Relaxed structures from a DFT study of a neutral Cd atom on Al's site in clean AlAs(110)

They can include metastable forms and reference structures, such as a clean host or a free molecule. Learned potentials proposed many of the starting structures, and made any amorphous part.

A slab (Al53As54CdH12, net moment 1 μB), relaxed in r2SCAN+rVV10 with the first 24 atoms held:
120
Lattice="12.0183 0 0 0 11.331 0 0 0 30" pbc="T T F"
H 0 0.912 6
H 4.006 0.912 6
H 8.012 0.912 6
H 2.003 3.366 6.041
H 6.009 3.366 6.041
H 10.015 3.366 6.041
H 0 6.578 6
H 4.006 6.578 6
H 8.012 6.578 6
H 2.003 9.031 6.041
H 6.009 9.031 6.041
H 10.015 9.031 6.041
Al 0 0 7.29
Al 4.006 0 7.29
Al 8.012 0 7.29
As 2.003 4.249 7.29
As 6.009 4.249 7.29
As 10.015 4.249 7.29
Al 0 5.665 7.29
Al 4.006 5.665 7.29
Al 8.012 5.665 7.29
As 2.003 9.915 7.29
As 6.009 9.915 7.29
As 10.015 9.915 7.29
As 0 1.341 9.323
As 4.006 1.34 9.325
As 8.012 1.34 9.324
Al 2.003 2.755 9.259
Al 6.009 2.753 9.256
Al 10.015 2.754 9.257
As 0 7.005 9.326
As 4.006 7.006 9.324
As 8.012 7.007 9.323
Al 2.003 8.419 9.257
Al 6.009 8.419 9.257
Al 10.016 8.418 9.257
As 2.003 4.167 11.279
As 6.009 4.168 11.272
As 10.015 4.169 11.274
Al 0.001 5.584 11.312
Al 4.006 5.583 11.307
Al 8.012 5.584 11.307
As 2.002 9.833 11.273
As 6.008 9.835 11.273
As 10.016 9.833 11.273
Al 0 11.25 11.307
Al 4.005 11.249 11.31
Al 8.013 11.248 11.308
As 0 1.34 13.299
As 4.004 1.338 13.306
As 8.013 1.338 13.301
Al 2.003 2.756 13.295
Al 6.008 2.751 13.282
Al 10.015 2.755 13.286
As 0.001 7.003 13.307
As 4.006 7.005 13.299
As 8.011 7.007 13.298
Al 2.003 8.421 13.286
Al 6.008 8.422 13.287
Al 10.017 8.42 13.285
As 2.003 4.166 15.311
As 6.007 4.166 15.29
As 10.015 4.172 15.295
Al 0.003 5.585 15.306
Al 4.005 5.584 15.293
Al 8.009 5.583 15.289
As 2.002 9.833 15.297
As 6.007 9.835 15.298
As 10.018 9.834 15.295
Al 8.014 11.249 15.297
Al 0.002 11.254 15.294
Al 4.003 11.252 15.304
As 4.003 1.344 17.302
As 8.018 1.345 17.289
As 0.002 1.352 17.283
Al 2.006 2.769 17.341
Al 6.01 2.756 17.303
Al 10.017 2.765 17.31
As 0.002 7 17.307
As 4.003 7.002 17.286
As 8.007 7.01 17.277
Al 2.003 8.423 17.311
Al 6 8.425 17.312
Al 10.017 8.415 17.303
As 6.009 4.175 19.307
As 10.017 4.156 19.336
Al 0.009 5.585 19.307
Al 4 5.599 19.294
Al 8.021 5.592 19.263
As 1.992 9.826 19.324
As 6.007 9.837 19.324
As 10.017 9.807 19.319
Al 8.016 11.245 19.271
Al 12.004 11.245 19.256
Al 3.995 11.262 19.3
As 2.007 4.153 19.38
As 4.043 7.083 21.236
As 8.034 7.063 21.249
As 8.003 1.341 21.287
As 11.99 1.329 21.262
As 3.984 1.376 21.314
Al 6.008 2.773 21.346
As 0.025 6.983 21.344
Al 9.999 2.765 21.398
Al 10.058 8.445 21.399
Al 2.018 8.45 21.398
Al 6.023 8.48 21.405
Al 1.946 2.774 21.469
Al 8.115 5.222 22.792
Al 0.001 10.839 22.846
Al 11.97 5.103 22.901
Al 4.011 10.84 22.851
Al 8.021 10.828 22.85
Cd 3.618 5.311 23.043
As 6.031 4.209 23.342
As 2.006 9.681 23.531
As 6.017 9.684 23.548
As 10.023 9.668 23.534
As 9.967 3.957 23.555
As 1.743 3.764 23.703

A slab (Al53As54CdH12, net moment 1 μB), relaxed in r2SCAN+rVV10 with the first 24 atoms held:
120
Lattice="12.0183 0 0 0 11.331 0 0 0 30" pbc="T T F"
H 0 0.912 6
H 4.006 0.912 6
H 8.012 0.912 6
H 2.003 3.366 6.041
H 6.009 3.366 6.041
H 10.015 3.366 6.041
H 0 6.578 6
H 4.006 6.578 6
H 8.012 6.578 6
H 2.003 9.031 6.041
H 6.009 9.031 6.041
H 10.015 9.031 6.041
Al 0 0 7.29
Al 4.006 0 7.29
Al 8.012 0 7.29
As 2.003 4.249 7.29
As 6.009 4.249 7.29
As 10.015 4.249 7.29
Al 0 5.665 7.29
Al 4.006 5.665 7.29
Al 8.012 5.665 7.29
As 2.003 9.915 7.29
As 6.009 9.915 7.29
As 10.015 9.915 7.29
As 0 1.34 9.325
As 4.006 1.34 9.325
As 8.012 1.341 9.324
Al 2.003 2.753 9.256
Al 6.009 2.754 9.258
Al 10.016 2.754 9.258
As 0 7.007 9.323
As 4.006 7.007 9.323
As 8.012 7.006 9.324
Al 2.003 8.42 9.258
Al 6.01 8.42 9.257
Al 10.015 8.42 9.257
As 2.003 4.17 11.27
As 6.009 4.169 11.274
As 10.016 4.169 11.274
Al 0 5.585 11.308
Al 4.006 5.585 11.308
Al 8.012 5.584 11.309
As 2.003 9.835 11.275
As 6.01 9.835 11.273
As 10.015 9.835 11.272
Al 0 11.25 11.312
Al 4.007 11.25 11.312
Al 8.012 11.251 11.31
As 0 1.339 13.305
As 4.006 1.339 13.305
As 8.012 1.344 13.301
Al 2.003 2.754 13.281
Al 6.007 2.757 13.289
Al 10.017 2.757 13.289
As 0 7.007 13.3
As 4.006 7.007 13.3
As 8.012 7.006 13.301
Al 2.003 8.423 13.29
Al 6.01 8.423 13.287
Al 10.014 8.423 13.286
As 2.003 4.171 15.286
As 6.008 4.169 15.299
As 10.016 4.169 15.299
Al 0 5.588 15.297
Al 4.006 5.588 15.297
Al 8.012 5.585 15.297
As 2.003 9.838 15.299
As 6.011 9.841 15.292
As 10.013 9.841 15.292
Al 0 11.256 15.309
Al 4.006 11.256 15.309
Al 8.012 11.259 15.301
As 0 1.344 17.304
As 4.006 1.344 17.304
As 8.012 1.348 17.296
Al 2.003 2.762 17.31
Al 6.006 2.763 17.319
Al 10.018 2.763 17.319
As 4.012 7.029 17.277
As 8.012 7.005 17.29
As 12.012 7.029 17.278
Al 2.003 8.44 17.325
Al 6.021 8.435 17.31
Al 10.004 8.435 17.31
As 2.003 4.234 19.25
As 6.012 4.151 19.341
As 10.013 4.151 19.341
Al 4.024 5.598 19.268
Al 8.012 5.582 19.28
Al 12.001 5.598 19.268
As 2.003 9.839 19.339
As 6.011 9.829 19.324
As 10.013 9.829 19.324
Al 4.009 11.275 19.317
Al 8.012 11.263 19.292
Al 12.015 11.275 19.317
As 4.057 1.342 21.326
As 11.968 1.342 21.326
As 8.012 1.352 21.309
As 4.01 7.043 21.26
As 8.012 7.021 21.284
As 12.014 7.043 21.26
Al 6.017 2.768 21.418
Al 10.008 2.768 21.418
Al 2.003 8.461 21.409
Al 6.02 8.457 21.396
Al 10.005 8.457 21.396
Cd 2.003 2.949 21.624
Al 8.012 5.184 22.857
Al 4.07 5.281 22.922
Al 11.955 5.281 22.922
Al 4.024 10.825 22.857
Al 8.012 10.824 22.862
Al 12.001 10.825 22.857
As 6.02 4.017 23.547
As 10.004 4.017 23.547
As 6.02 9.645 23.547
As 10.005 9.645 23.547
As 2.003 9.677 23.537
As 2.003 4.444 23.796

A slab (Al53As54CdH12, net moment 1 μB), relaxed in r2SCAN+rVV10 with the first 24 atoms held:
120
Lattice="12.0183 0 0 0 11.331 0 0 0 30" pbc="T T F"
H 0 0.912 6
H 4.006 0.912 6
H 8.012 0.912 6
H 2.003 3.366 6.041
H 6.009 3.366 6.041
H 10.015 3.366 6.041
H 0 6.578 6
H 4.006 6.578 6
H 8.012 6.578 6
H 2.003 9.031 6.041
H 6.009 9.031 6.041
H 10.015 9.031 6.041
Al 0 0 7.29
Al 4.006 0 7.29
Al 8.012 0 7.29
As 2.003 4.249 7.29
As 6.009 4.249 7.29
As 10.015 4.249 7.29
Al 0 5.665 7.29
Al 4.006 5.665 7.29
Al 8.012 5.665 7.29
As 2.003 9.915 7.29
As 6.009 9.915 7.29
As 10.015 9.915 7.29
As -0.001 1.341 9.324
As 4.006 1.34 9.325
As 8.013 1.341 9.324
Al 2.003 2.753 9.258
Al 6.01 2.753 9.258
Al 10.015 2.755 9.259
As 0 7.006 9.325
As 4.006 7.009 9.318
As 8.012 7.006 9.325
Al 2.003 8.421 9.259
Al 6.01 8.421 9.259
Al 10.015 8.42 9.258
As 2.004 4.167 11.274
As 6.008 4.167 11.274
As 10.015 4.173 11.273
Al 0.003 5.585 11.311
Al 4.006 5.585 11.299
Al 8.009 5.585 11.311
As 2.002 9.836 11.276
As 6.01 9.836 11.276
As 10.015 9.833 11.275
Al -0.001 11.252 11.31
Al 4.006 11.252 11.314
Al 8.013 11.252 11.31
As 4.006 1.343 13.306
As 8.015 1.347 13.299
As 12.016 1.347 13.299
Al 2.004 2.762 13.296
Al 6.008 2.762 13.296
Al 10.015 2.766 13.29
As 0.004 7.002 13.307
As 4.006 7.004 13.283
As 8.008 7.002 13.307
Al 2.005 8.423 13.292
Al 6.007 8.423 13.292
Al 10.015 8.412 13.284
As 2.007 4.171 15.308
As 6.005 4.171 15.308
As 10.015 4.175 15.304
Al 0.005 5.589 15.311
Al 4.006 5.606 15.297
Al 8.007 5.589 15.311
As 10.015 9.819 15.294
As 1.996 9.851 15.294
As 6.017 9.851 15.294
Al 4.006 11.26 15.309
Al 8.026 11.251 15.29
Al 12.005 11.251 15.29
As 4.006 7.075 17.22
As 4.006 1.348 17.305
As 8.028 1.325 17.288
As 12.002 1.325 17.288
Al 1.986 2.751 17.322
Al 6.026 2.751 17.322
Al 10.015 2.769 17.323
As 0.008 7.016 17.303
As 8.004 7.016 17.303
Al 2.007 8.448 17.32
Al 6.005 8.448 17.32
Al 10.015 8.424 17.322
As 1.897 4.079 19.349
As 6.116 4.079 19.349
As 10.015 4.176 19.338
Al 0.004 5.605 19.303
Al 8.009 5.605 19.303
As 10.015 9.818 19.343
Al 0 11.253 19.296
Al 4.006 11.264 19.303
Al 8.012 11.253 19.296
Cd 4.006 5.64 19.382
As 2.006 9.825 19.361
As 6.006 9.825 19.361
As 4.006 1.377 21.305
As 8.033 1.351 21.304
As 11.998 1.351 21.304
As 0.012 7.045 21.317
As 8.001 7.045 21.317
Al 1.983 2.778 21.429
Al 6.029 2.778 21.429
Al 10.015 2.801 21.407
Al 10.015 8.454 21.428
As 4.006 7.147 21.516
Al 1.992 8.506 21.486
Al 6.02 8.506 21.486
Al 0.004 5.185 22.864
Al 4.006 5.21 22.898
Al 8.009 5.185 22.864
Al 4.006 10.889 22.897
Al 8.032 10.875 22.902
Al 11.999 10.875 22.902
As 2 4.02 23.544
As 6.013 4.02 23.544
As 10.015 4.024 23.537
As 10.015 9.676 23.562
As 1.987 9.762 23.606
As 6.025 9.762 23.606

A slab (Al53As54CdH12, net moment 1 μB), relaxed in r2SCAN+rVV10 with the first 24 atoms held:
120
Lattice="12.0183 0 0 0 11.331 0 0 0 30" pbc="T T F"
H 0 0.912 6
H 4.006 0.912 6
H 8.012 0.912 6
H 2.003 3.366 6.041
H 6.009 3.366 6.041
H 10.015 3.366 6.041
H 0 6.578 6
H 4.006 6.578 6
H 8.012 6.578 6
H 2.003 9.031 6.041
H 6.009 9.031 6.041
H 10.015 9.031 6.041
Al 0 0 7.29
Al 4.006 0 7.29
Al 8.012 0 7.29
As 2.003 4.249 7.29
As 6.009 4.249 7.29
As 10.015 4.249 7.29
Al 0 5.665 7.29
Al 4.006 5.665 7.29
Al 8.012 5.665 7.29
As 2.003 9.915 7.29
As 6.009 9.915 7.29
As 10.015 9.915 7.29
Al 2.003 2.75 9.246
As 0 1.337 9.325
As 4.006 1.337 9.325
As 8.012 1.344 9.324
Al 6.006 2.755 9.259
Al 10.018 2.754 9.259
As 4.008 7.008 9.324
As 8.012 7.004 9.326
As 12.017 7.008 9.324
Al 2.003 8.422 9.261
Al 6.011 8.421 9.259
Al 10.013 8.421 9.259
As 2.003 4.171 11.244
As 6.006 4.165 11.278
As 10.019 4.165 11.278
Al 0.001 5.587 11.312
Al 4.005 5.587 11.312
Al 8.012 5.575 11.307
As 2.003 9.837 11.278
As 6.013 9.84 11.273
As 10.011 9.84 11.273
Al -0.001 11.254 11.318
Al 4.007 11.254 11.318
Al 8.012 11.26 11.315
As 0.002 1.341 13.312
As 4.004 1.341 13.312
As 8.012 1.344 13.314
Al 2.003 2.772 13.266
Al 6.005 2.76 13.3
Al 10.02 2.76 13.3
As 4.015 7.022 13.298
As 8.012 6.988 13.302
As 12.01 7.022 13.298
Al 2.003 8.428 13.299
Al 6.025 8.42 13.281
Al 9.999 8.42 13.281
As 2.003 4.242 15.19
As 6.005 4.175 15.311
As 10.019 4.175 15.311
Al 4.008 5.607 15.304
Al 8.012 5.588 15.316
Al 12.017 5.607 15.304
As 2.003 9.84 15.31
As 6.025 9.813 15.298
As 9.999 9.813 15.298
Al 4.025 11.241 15.306
Al 12 11.241 15.306
Al 8.012 11.257 15.315
As 4.114 1.27 17.3
As 11.911 1.271 17.301
As 8.012 1.351 17.309
Al 6.013 2.769 17.335
Al 10.011 2.769 17.335
As 0.005 7.012 17.32
As 4.001 7.012 17.32
As 8.012 7.013 17.313
Al 2.003 8.44 17.333
Al 6.006 8.432 17.339
Al 10.018 8.432 17.339
Cd 2.004 2.797 17.363
As 6 4.181 19.35
As 10.024 4.181 19.35
Al 8.012 5.602 19.315
Al 4.017 11.262 19.313
Al 8.012 11.268 19.306
Al 12.008 11.262 19.313
Al 0.004 5.631 19.35
Al 4.002 5.631 19.35
As 2.003 9.837 19.355
As 6.021 9.817 19.373
As 10.004 9.817 19.373
As 2.003 4.252 19.493
As 0.01 1.393 21.312
As 3.996 1.393 21.312
As 8.012 1.39 21.303
As 8.012 7.033 21.335
Al 6.004 2.808 21.421
Al 10.02 2.808 21.421
As 4.018 7.067 21.359
As 12.006 7.067 21.359
Al 2.003 8.48 21.441
Al 2.003 2.841 21.5
Al 6.023 8.475 21.465
Al 10.001 8.475 21.465
Al 0.013 5.203 22.908
Al 3.993 5.203 22.908
Al 8.012 5.181 22.891
Al 4.009 10.884 22.88
Al 8.012 10.895 22.885
Al 12.015 10.884 22.88
As 6.002 4.026 23.559
As 10.022 4.026 23.559
As 2.003 9.728 23.563
As 6.016 9.734 23.576
As 10.008 9.734 23.577
As 2.003 4.049 23.652

A slab (Al53As54CdH12, net moment 1 μB), relaxed in r2SCAN+rVV10 with the first 24 atoms held:
120
Lattice="12.0183 0 0 0 11.331 0 0 0 30" pbc="T T F"
H 0 0.912 6
H 4.006 0.912 6
H 8.012 0.912 6
H 2.003 3.366 6.041
H 6.009 3.366 6.041
H 10.015 3.366 6.041
H 0 6.578 6
H 4.006 6.578 6
H 8.012 6.578 6
H 2.003 9.031 6.041
H 6.009 9.031 6.041
H 10.015 9.031 6.041
Al 0 0 7.29
Al 4.006 0 7.29
Al 8.012 0 7.29
As 2.003 4.249 7.29
As 6.009 4.249 7.29
As 10.015 4.249 7.29
Al 0 5.665 7.29
Al 4.006 5.665 7.29
Al 8.012 5.665 7.29
As 2.003 9.915 7.29
As 6.009 9.915 7.29
As 10.015 9.915 7.29
Al 2.003 2.76 9.245
As 0 1.335 9.331
As 4.006 1.335 9.331
As 8.012 1.339 9.33
Al 6.005 2.754 9.264
Al 10.019 2.754 9.264
As 4.017 7.021 9.318
As 8.012 6.991 9.329
As 12.008 7.021 9.318
Al 2.003 8.424 9.265
Al 6.023 8.417 9.253
Al 10.001 8.417 9.253
As 2.003 4.24 11.165
As 6.004 4.168 11.286
As 10.02 4.168 11.286
Al -0.001 5.601 11.307
Al 4.007 5.601 11.307
Al 8.012 5.578 11.324
As 2.003 9.835 11.286
As 6.026 9.811 11.277
As 9.998 9.811 11.277
Al 4.024 11.236 11.316
Al 12.001 11.236 11.316
Al 8.012 11.254 11.323
As 4.115 1.257 13.318
As 8.012 1.341 13.322
As 11.909 1.257 13.318
Cd 2.003 2.787 13.32
Al 6.013 2.76 13.308
Al 10.011 2.759 13.308
As 0.005 7.001 13.326
As 4.001 7.001 13.326
As 8.012 6.999 13.323
Al 2.003 8.428 13.307
Al 6.007 8.42 13.31
Al 10.018 8.42 13.31
As 6.001 4.179 15.322
As 10.023 4.18 15.321
Al 8.012 5.588 15.329
As 2.003 9.842 15.322
As 6.023 9.821 15.336
As 10.002 9.821 15.336
Al 4.019 11.25 15.333
Al 12.005 11.25 15.334
Al 8.012 11.261 15.325
Al 0.003 5.615 15.356
Al 4.003 5.615 15.356
As 2.003 4.249 15.451
As 0.005 1.359 17.323
As 4.001 1.359 17.323
As 8.012 1.358 17.321
Al 6.005 2.775 17.341
Al 10.019 2.775 17.341
As 4.017 7.042 17.347
As 8.012 7.008 17.331
As 12.007 7.042 17.347
Al 2.003 8.446 17.348
Al 2.003 2.797 17.389
Al 6.022 8.442 17.368
Al 10.002 8.442 17.368
Al 0.002 5.609 19.331
Al 4.004 5.609 19.331
Al 8.012 5.596 19.326
Al 0.001 11.279 19.322
Al 4.005 11.279 19.322
Al 8.012 11.284 19.324
As 2.003 4.174 19.419
As 6.005 4.17 19.366
As 10.019 4.17 19.366
As 2.003 9.845 19.369
As 10.011 9.85 19.378
As 6.013 9.85 19.378
As 0.002 1.381 21.339
As 4.004 1.381 21.339
As 8.012 1.387 21.335
As -0.001 7.048 21.341
As 4.007 7.048 21.341
As 8.012 7.044 21.33
Al 6.006 2.806 21.445
Al 10.018 2.806 21.445
Al 2.003 8.472 21.443
Al 6.011 8.471 21.448
Al 10.014 8.471 21.448
Al 2.003 2.807 21.484
Al 0.004 5.203 22.905
Al 4.002 5.203 22.905
Al 8.012 5.2 22.893
Al 4.009 10.862 22.896
Al 8.012 10.868 22.893
Al 12.016 10.862 22.896
As 2.003 4.045 23.612
As 6.008 4.038 23.574
As 10.016 4.039 23.574
As 2.003 9.702 23.574
As 6.012 9.702 23.579
As 10.012 9.702 23.579
